formula; space group; case; theory; remark; result
YCuTl5 intermetallic; P4/mmm, No. 123; constrained to the YCuIn5 lattice; PBEsol; -; lowest zone-center optical phonon frequency (negative if imaginary) 48.81 cm⁻¹
Ti5NbRh2 intermetallic; P-4m2, No. 115; -; r2SCAN-L; -; average DOS within approximately ±0.2 eV of the Fermi level 1.317 states/eV per atom
rock-salt gallium monoarsenide; Fm-3m, No. 225; -; HISS; -; "average DOS within approximately ±0.2 eV of the Fermi level 0.461 states/eV per atom; avg. Fermi velocity vF 10.11 10⁵ m/s"
lanthanum oxide bromide (LaOBr); P4/nmm, No. 129; external pressure of 1.5 GPa; r2SCAN; -; ΔV/V0 -3.577 %
Ar; P63/mmc; at 3 GPa; HSE06+D3; doubtful: two programs disagree under rVV10; lowest zone-center optical phonon frequency (negative if imaginary) 53.11 cm⁻¹
ZnYSn2 intermetallic; P4/mmm, No. 123; -; rVV10; -; "average DOS within approximately ±0.2 eV of the Fermi level 0.509 states/eV per atom; avg. Fermi velocity vF 6.571 10⁵ m/s"
Hf2MoAl3 intermetallic; R-3m, No. 166; -; PET-OMat-S (machine-learned potential); -; lowest zone-center optical phonon frequency (negative if imaginary) 91.10 cm⁻¹
Cd3Hg2S4Te; Imm2, No. 44; -; evGW0@r2SCAN; -; computed VBM–CBM gap 0.68 eV